First-principles data

We ran scalar-relativistic MP2 on an isolated Cr⁰–Cs⁰ atom pair (lowest electronic state found, head-on collision, by centre-of-mass energy) (remark: not checked against measurements) and found that its minimum internuclear distance at a collision energy of 10 eV is 1.734 Å, its minimum internuclear distance at a collision energy of 100 eV is 1.128 Å, its minimum internuclear distance at a collision energy of 1000 eV is 0.619 Å and its minimum internuclear distance at a collision energy of 3000 eV is 0.4416 Å.

We ran ωB97X-D3(BJ) on gaseous MoO2Cl(OMe)⁺ (doublet, cation of: chloro(methoxo)dioxomolybdenum) and found that its zero-point vibrational energy is 1.263 eV.

When the gas-phase dissociative ionization e⁻ + SnH2(NH2)2 → SnH(NH2)2⁺ + H + 2 e⁻ is calculated with ωB97M-V//ωB97X-D3(BJ) (remark: not checked against measurements), the 0 K thermochemical threshold energy is 9.66 eV.

When tricarbonyl(1,3-cyclohexadiene)ruthenium adsorbed on a full inhibitor layer of (dimethylamino)trimethylsilane (bound by SiMe3(NMe2) + H* → SiC3H9* + C2H7N; 2.8 per nm²) on amorphous SiO2 surface with an OH density of 4.1 nm⁻² (1.45 nm² cell) is calculated with transition-state theory on HSE06-D3(BJ)//r²SCAN+rVV10 (remark: not checked against measurements; one patch of a glass that a learned potential made; the slab has a lower form; with estimated vibrations), the lg(k_des/s⁻¹), molecular desorption, T = 150 °C is 12.6.

We ran PBEsol ΔSCF on r²SCAN+rVV10 geometries on a C atom (bonded to 2 F and C, and to Ir of the surface; one of 2 alike) of intact adsorbed hexafluorobutadiene on clean Ir(111) surface (coverage 0.98 per nm²) (remark: not checked against measurements) and found that its ΔBE(C 1s) vs. C bonded to 2 F and C in C4F6(g) after adding Φ of the adsorbate-free surface is -3.00 eV.

When an unsupported (111) film with a thickness of 1.07 nm, made of nickel monoaluminide (NiAl) [Pm-3m, cubic] (13 atomic layers, both faces Al-terminated, with 7.1 N atoms/nm² adsorbed in an ordered layer on the top face) is calculated with r²SCAN, the relaxed d_1,2 (top layer = 1) is 1.070 Å, the relaxed d_2,3 (top layer = 1) is 0.472 Å and the relaxed d_3,4 (top layer = 1) is 0.978 Å.

When the gas-phase dissociative ionization e⁻ + StBu → (CH3)2CS⁺ + CH3 + 2 e⁻ (parent molecule: tert-butanethiyl radical) is calculated with ωB97M-V//ωB97X-D3(BJ) (remark: not checked against measurements), the 0 K thermochemical threshold energy is 9.83 eV.

When the gas-phase dissociative ionization e⁻ + TeCl(NMe2) → Te(NMe2) + Cl⁺ + 2 e⁻ is calculated with r²SCAN-D4//ωB97X-D3(BJ) (remark: not checked against measurements), the 0 K thermochemical threshold energy is 15.75 eV.

We ran r²SCAN+rVV10 on the reaction Ru(EtCp)2 → C14H17Ru* + H* (by C-H scission; Ru(EtCp)2 = bis(ethylcyclopentadienyl)ruthenium) at a full inhibitor layer of diethyl sulfide (bound by Et2S → C4H9S* + ½ H2; 2.7 per nm²) on clean Cu(111) surface (1.48 nm² cell) (remark: not checked against measurements; the inhibitors move aside, over an unknown barrier) and found that its reaction energy from the separated reactants to the adsorbed products is 0.32 eV.

When monoclinic (P21/c) HfO2 with Ca on 3.12% of the cation sites and compensating vacancies on 1.56% of the O sites (stress-free, one quasi-random Hf31CaO63 cell) is calculated with PBEsol (remark: not checked against measurements), the shortest cell edge in the pseudocubic setting is 5.109 Å, the second-longest pseudocubic lattice parameter is 5.180 Å and the longest pseudocubic lattice constant is 5.283 Å.

We ran HSE06 on the (v_{Si} + H_{i}) complex in c-silicon (charge -1, spin 1, about C3v symmetry, nucleus: Si with 4 Si at 2.36 Å, 3.95 Å from the atom with the most spin, mean of 3 alike) (remark: the ground state is unsure) and found that its N↑ − N↓ in the atom's Voronoi cell is 0.023 electrons, its PAW-sphere s spin population of the atom is 0.002 electrons, its p-orbital spin population in the atom's PAW sphere is 0.009 electrons and its atomic d spin population ρd (PAW sphere) is 0.001 electrons.

We ran DD-r²SCAN on As_{O} in baddeleyite-type hafnia (on the O site with 4 Hf neighbours at a mean 2.20 Å, net spin 0 μB at charge +5 and 1 μB at charge +4, in a metastable form at charge +5) (remark: it has rearranged away from the named sites; one charge is never the lowest (negative U); an unsure charge correction; such values missed their lab check) and found that its emission FWHM at 0 K for electron capture in charge state +5 is 0.57 eV.